Calculated properties

According to r²SCAN+rVV10, Pm-3m HoMg(100) on Ia-3d Y3Al5O12(100) (remark: this method failed a lab check: work of separation) has a work of separation (WoS) of 2.15 J m-2.
At the r²SCAN+rVV10 level, Sn(100) on Sc2Si2O7(110) (thortveitite structure) (remark: this method failed a lab check: a work of adhesion's change between two substrates) shows an interfacial cleavage energy of 0.39 J m-2, a min(W_sep, 2γ_metal) of 0.39 J m-2 and a wetting angle θ of 110 degrees.
At the r²SCAN+rVV10 level, the Ir3Ge7(100)/VRh3(100) interface shows a work of separation (WoS) of 3.93 J m-2, a shortest nearest-neighbor distance across the interface of 2.36 Å and a contact potential difference Φ(Ir3Ge7) − Φ(VRh3) of -0.37 eV.
According to dielectric-dependent PBE0, amorphous GeMgO3 on 4H-SiC (remark: a learned potential made the glass) has a computed gate dielectric bandgap of 5.931 eV.
At the r²SCAN with hybrid band edges level, the a-Ta0.8Al0.2O2.3–GaN interface (remark: a learned potential made the glass) shows a hole injection barrier of 1.074 eV.
According to r²SCAN+rVV10, the trigonal Pr2O3(0001)/Bi2Te3(0001) interface has a work of separation (WoS) of 0.30 J m-2, a shortest nearest-neighbor distance across the interface of 3.23 Å and an interface dipole barrier of -0.02 eV.
According to r2SCAN meta-GGA, the a-Ca0.5Si0.5O0.91N0.39–GaN interface (remark: a learned potential made the glass) has a mass density of the insulator of 2.730 g/cm^3 and a high-frequency dielectric constant of the insulator of 3.003.
At the r²SCAN+rVV10 level, the AgInTe2(110)/cubic C(100) interface shows a work of separation (WoS) of 1.77 J m-2, a shortest nearest-neighbor distance across the interface of 2.12 Å and an interface dipole barrier of -1.37 eV.
According to r²SCAN+rVV10, P63mc AlN(10-10) on P42/mnm IrO2(110) (remark: this method missed its lab check) has a cross-plane DC dielectric constant of the film of 7.89.
According to r²SCAN+rVV10, the Y2SiO5(10-1)/HgCdTe2(001) [zincblende (100)] interface has a work of separation (WoS) of 0.47 J m-2, a shortest nearest-neighbor distance across the interface of 2.54 Å and an interface dipole barrier of 0.23 eV.
At the r2SCAN meta-GGA level, NiSi on Si(001), with segregated Ag shows an interface energy E_int of 1.44 J m-2.
At the HSE06 with spin–orbit coupling level, the SiGe (Ge fraction 0.1875)/SiGe (Ge fraction 0.5) heterojunction, coherently strained to (001)-oriented Si0.75Ge0.25 shows a band offset CBM(Si0.5Ge0.5) − CBM(Si0.8125Ge0.1875) of 0.193 eV, a band offset VBM(Si0.8125Ge0.1875) − VBM(Si0.5Ge0.5) of -0.298 eV, a computed energy gap of Si0.8125Ge0.1875 of 1.007 eV and a computed energy gap of Si0.5Ge0.5 of 0.902 eV.
At the r²SCAN+rVV10 level, Pb(001) deposited on NbO(110) shows an interfacial cleavage energy of 1.75 J m-2, a min(W_sep, 2γ_metal) of 0.93 J m-2, a wetting angle θ of 0 degrees and an equilibrium interfacial distance d_0 of 1.90 Å.
According to r²SCAN+rVV10, the TiGe2(111)/6H SiC(10-10) interface has a shortest nearest-neighbor distance across the interface of 1.98 Å.
At the r²SCAN+rVV10 level, R-3m LaCuO2(01-12) on P-4m2 AlInAs2(001) [zincblende (100)] shows a work of separation (WoS) of 0.87 J m-2, a shortest nearest-neighbor distance across the interface of 2.21 Å and an interface dipole barrier of -1.29 eV.
According to r²SCAN+rVV10, the Nb6C5(11-1)/4H SiC(10-10) interface has a shortest nearest-neighbor distance across the interface of 1.98 Å and an interface dipole barrier of -1.12 eV.
According to r²SCAN+rVV10 with HSE06 band edges, Cr(110) on AlInP2(100) [zincblende (110)] (remark: this method failed a lab check: a barrier's change between two metals on one substrate) has a Schottky barrier height for electrons of 0.54 eV and a Schottky barrier height for holes of 1.65 eV.
At the r²SCAN+rVV10 with HSE06 band edges level, RuO2(101) on InGaN2(110) [wurtzite (10-10)] (remark: this method failed a lab check: a barrier's change between two metals on one substrate) shows a Schottky barrier height for electrons of 0.69 eV and a Schottky barrier height for holes of 0.91 eV.
According to r²SCAN+rVV10 with HSE06 band edges, AgGaS2(110) covered by ZrSe2(0001) has a band offset VBM(ZrSe2) − VBM(AgGaS2) of 0.70 eV and a band offset CBM(ZrSe2) − CBM(AgGaS2) of -0.72 eV.
According to r²SCAN+rVV10 with HSE06 band edges, AlInN2(010) [wurtzite (10-10)] covered by SiO2(110) (I-42d) has a band offset VBM(SiO2) − VBM(AlInN2) of -2.71 eV and a band offset CBM(SiO2) − CBM(AlInN2) of 2.60 eV.
At the r²SCAN with HSE06 band edges level, TaCr2 on Ga2AsSb(110) (remark: this method failed its lab check) shows a Schottky barrier height for electrons of 0.20 eV and a Schottky barrier height for holes of 0.22 eV.
According to r²SCAN+rVV10 with HSE06 band edges, Ti(0001) on ThO2(110) (fluorite structure) has a Schottky barrier height for electrons of 1.33 eV.
According to r²SCAN+rVV10, the ZrSi2(010)/Bi4Si3O12(100) interface (remark: this method failed a lab check: work of separation) has a work of separation (WoS) of 2.27 J m-2.
According to r²SCAN+rVV10, 1L-PdS2/Al(111) (remark: the sheet didn't stay whole) has an unrelaxed W_sep of 1.921 J m-2, a monolayer–substrate separation of 2.631 Å, a work function Φ of the contact of 4.098 eV and a vacuum-level shift ΔE_vac upon sheet adsorption of 1.206 eV.